First-principles data

formula & theory & remark & reaction energy (each species adsorbed separately) [eV] \\
\hline
the reaction (CH3)2NNH2* → N(CH3)2* + NH2* on Ru(0001) & r2SCAN+rVV10//rev-vdW-DF2 & not checked against measurements & -1.55 \\
the reaction Mo(PF)F2* → Mo(PF)F* + F* on Mo(110) & r2SCAN+rVV10//rev-vdW-DF2 & this method puts whole depositions too far uphill & -0.34 \\